Computed values

BeIBr (Ima2); SevenNet-l3i5+D3(BJ) (machine-learned potential); V/N 29 Å3/atom
Ta2Si (I4/mcm), neutral Ta vacancy, 24-atom cell, Si-rich; PBE; defect formation energy 2.1 eV
orthorhombic ordered InAs0.125P0.125Sb0.75 (Imm2); PBE; computed Eg 0.0 eV
GeSiO4 (Cmmm), (010) surface, 9.2 Å film; r2SCAN; ionization potential 7.9 eV
Hf3ZrSn4Se16, sheet; PET-MAD-S 1.6 (machine-learned potential); formation energy from the elements -0.9 eV atom⁻¹
monoclinic Al2In2BP5 (Cm), (010)-oriented surface, 3.8 Å film; PET-OMat-S (machine-learned potential); surface energy 0.5 J/m2
tetragonal LaFe2Ge2 (I4/mmm); LDA; density of states N(E) averaged over approximately EF ± 0.2 eV 0.830 states/eV per atom
orthorhombic MnFeCo (Fmm2), (100)-oriented surface, 5.5 Å film; PBE; E_vac − EF 3.5 eV
orthorhombic ordered Hf0.5Ti0.5O2 (Pmma); r2SCAN; computed widest band gap in the vicinity of the Fermi level 2.485 eV; computed occupied-unoccupied gap 2.485 eV [measured: Hf0.5Ti0.5O2 (orthorhombic, Pbcn): optical gap 3.42 eV (film, annealed, indirect allowed transition, XPS Hf:Ti 0.38:0.62, optical absorption)]
orthorhombic InBeN (Cmce), (001)-oriented surface, 7.5 Å film; PBEsol; ⟨dNN⟩ 1.828 Å; slab thickness d between the centres of the outermost atoms 6.986 Å; shortest interatomic distance d_min 1.549 Å
cubic Sc2Sn2O7 (Fd-3m), neutral interstitial Sc, 44-atom cell; PBEsol (remark: doubtful); total magnetic moment per cell 0.002 μ_B; maximum atom-resolved spin moment 0.000 μ_B
rhombohedral FeBr3 (R-3), free-standing 2D crystal, 1 layer; rev-vdW-DF2; ⟨dNN⟩ 2.530 Å; height difference Δz between the highest and lowest atoms 2.951 Å; unit-cell edge length a 6.406 Å
monoclinic ordered BiSbS1.5Te1.5 (Cm), neutral vacancy on the S sublattice (site 3 of 3), 30-atom cell, from the pure elements; MACE-MPA-0+D3(BJ) (machine-learned potential); defect formation energy 1.7 eV
MgS, (001) thin film, about 10 Å thick; HSE06@PBE; computed direct band gap 4.264 eV
AuCd (R-3m), (11-20) surface, 10.5 Å film; optB88-vdW (remark: doubtful: it includes the strain energy of another functional's geometry); surface energy 0.8 J/m2
CdMg3Zn2Se6 (P3m1); vdW-DF-cx; formation energy from the elements -0.9 eV atom⁻¹
tetragonal CdIn (P4/nmm), (110)-oriented surface, 4.5 Å film; PW91; E_vac − EF 3.9 eV
CuAsS, (001) film, about 11 Å thick; PBE; E_vac − EF 4.8 eV
tetragonal Cu2As (P4/nmm); PBE; density of states N(E) averaged over approximately EF ± 0.2 eV 0.324 states/eV per atom
tetragonal ordered Sn0.5Si0.5O2 (P-42_1m), (100)-oriented surface, 6.8 Å film; PBE; ionization potential 7.7 eV
trigonal Ta2NbC3 (P-3m1), substitutional N impurity at the C site (next to 3 Nb and 3 Ta), 1 in 12; SevenNet-l3i5 (machine-learned potential); substitution energy E_sub -0.8 eV
fcc Cu, (111)-oriented surface, 8.3 Å film; PBEsol; ⟨dNN⟩ 2.505 Å; slab thickness d between the centres of the outermost atoms 6.116 Å; shortest interatomic distance d_min 2.505 Å
trigonal GaBNSb (P3m1), (11-20)-oriented surface, 5.2 Å film; vdW-DF-cx; density of states N(E) averaged over approximately EF ± 0.2 eV 0.142 states/eV per atom
cubic Hf2RuNi (Fm-3m), (110)-oriented surface, 6.8 Å film; PBE; ⟨dNN⟩ 2.713 Å; slab thickness d between the centres of the outermost atoms 4.597 Å; shortest interatomic distance d_min 2.631 Å